Calculated properties

V diffusion along the Σ7 (21-30)[0001] symmetric tilt grain boundary in hcp Ru was studied in r2SCAN (remark: this method missed its lab check; may depend on the cell's width), where its diffusion barrier of the V interstitial or interstitialcy along [4-510] equals 3.35 eV.